{"formula": "reaction Ru(C2H5)(Cp)* → Ru(Cp)* + C2H5* on Ru(10-11)", "xc": "RPBE//rev-vdW-DF2", "remark": "an adsorbate's ring lies on the surface, and has nearly left its metal; the barrier may be too low, as DFT didn't follow the whole path; the barrier may be far too high, as the path may not begin at the reactant's lowest pose", "activation barrier relative to the adsorbed reactant [eV]": 0.68}
{"formula": "reaction cyclo[CCHCHCHCHCHCHCH]* → CHCHCHCHCHCCHCH* on Al/Cu-terminated η2-CuAl(001) (axes b < c < a)", "xc": "optB88-vdW//rev-vdW-DF2", "remark": "the same calculation in rev-vdW-DF2 missed its lab check", "activation barrier relative to the adsorbed reactant [eV]": 1.21}